DFT results

| Formula | Case | Method | Remark | Transition level ε(0/2-) measured down from the CBM [eV] | Transition level ε(0/2-) measured from the VBM [eV] |
|---|---|---|---|---|---|
| O interstitial in low-density amorphous InGaZnO4 (4.75 g/cm³) | at a site where it rests at charge 0 as a peroxide ion, with O bonded to Ga at 1.90 Å, In at 2.28 Å, and O bonded to Zn at 2.15 Å, In at 2.25 Å, In at 2.26 Å | DD-PBE0 | a learned potential made the glass; not checked against measurements, and a related check on crystals missed; one site in one model; includes a lasting rearrangement of the glass | 1.71 | 2.43 |